Calculated properties

We ran r²SCAN on the (111) surface of LiCu2As2 [C2/m] and found that its E_vac − EF is 4.88 eV. When an Ag₂C₃Se₃(110) slab [P1̄, no. 2] is calculated with r²SCAN, the E_vac − EF is 5.01 eV. We ran r²SCAN on a D022 Pd₃Ta(001) slab and found that its E_vac − EF is 4.25 eV. We ran r²SCAN on a (100) slab of Nb-Pd-Pt compound NbPd₂Pt [Pmmn, no. 59] and found that its E_vac − EF is 4.80 eV. We ran r²SCAN on an orthorhombic Ni₂BaP₄(011) slab (spin polarisation off) and found that its E_vac − EF is 2.84 eV. When a (112) slab of Tb-Ni-Zn compound Tb₂Ni₂Zn [Immm, no. 71] (spin polarisation off) is calculated with r²SCAN, the E_vac − EF is 3.37 eV. When an orthorhombic CrB(111) slab is calculated with r²SCAN, the E_vac − EF is 5.04 eV. In experiments on CrB (Cmcm), the work function is 3.03 eV (298 K). When a (111) slab of Hf-Ni-Ga compound Hf₄NiGa [P4/mcc, no. 124] (spin polarisation off) is calculated with GGA-PBEsol, the E_vac − EF is 3.84 eV.